SiOCH model surface of methylated a-SiO2 (2.8 Si-CH3/nm², 1.4 OH/nm²), reaction [C4H12NSi]* + Ru(tmm)(CO)3 → [C4H12NSi]Ru(tmm)(CO)2* + CO (Ru(tmm)(CO)3 = tricarbonyl(trimethylenemethane)ruthenium) at a full inhibitor layer of bis(dimethylamino)dimethylsilane (bound by SiMe2(NMe2)2 + H* → SiC4H12N* + C2H7N; 0.7 per nm²), surface cell area 1.45 nm², p = 10 Pa | transition-state theory on HSE06-D3(BJ)//r2SCAN+rVV10 (remark: not checked against measurements; an unconfirmed saddle; one patch of a glass that a learned potential made; the slab may have a lower form; with estimated vibrations) | Arrhenius E_a of the reaction from the adsorbed state at 250 °C: 2.06 eV | log10 of the first-order rate constant for reaction of the adsorbed species, in s⁻¹, at 250 °C: -6.8 | log10(k_rev/s⁻¹) at 250 °C: 4.3 | log10 of the reactive sticking coefficient at 250 °C: -19.0
β-Si3N4(0001) (surface groups per nm²: 6.0 Si-H, 6.0 NH), reaction Si-H* + HfCl4 → Si-Cl* + HfHCl3, surface cell area 1.50 nm², p = 10 Pa | transition-state theory on r2SCAN+rVV10 (remark: this method missed its lab check on sticking probabilities) | Arrhenius E_a of the reaction from the adsorbed state at 250 °C: 1.60 eV | log10 of the pre-exponential factor for the reaction from the adsorbed state in s⁻¹ at 250 °C: 11.4 | log10 of the first-order rate constant for reaction of the adsorbed species, in s⁻¹, at 250 °C: -4.0 | log10(k_rev/s⁻¹) at 250 °C: 5.5 | log10 of the reactive sticking coefficient at 250 °C: -15.0
bare Ru(0001), reaction Ru(chd)(CO)3 → C9H7O3Ru* + H* (by C-H scission; Ru(chd)(CO)3 = tricarbonyl(1,3-cyclohexadiene)ruthenium) at a full inhibitor layer of butanethiol (bound by BuSH → C4H9S* + ½ H2; 5.7 per nm²), less one molecule per cell,, 1.57 nm² cell, gas at 10 Pa | transition-state theory on rev-vdW-DF2//r2SCAN+rVV10 (remark: not checked against measurements; an unconfirmed saddle; with estimated vibrations) | Arrhenius E_a of the reaction from the adsorbed state at 250 °C: 1.31 eV | log10 of the first-order rate constant for reaction of the adsorbed species, in s⁻¹, at 250 °C: -2.4 | log10 of the reactive sticking coefficient at 250 °C: -17.7